Computed values

amorphous In-Ga-Zn oxide (In:Ga:Zn = 2:1:3), O atom (neighbours Zn at 1.91 Å (which has 4 O), Zn at 1.91 Å (4 O), In at 2.02 Å (5 O)), defect-free, quenched sample 5
functional: r2SCAN ΔSCF
remark: not checked against measurements; a learned potential made the glass
ΔE_B(O 1s) with respect to the pristine-film O average: -0.57 eV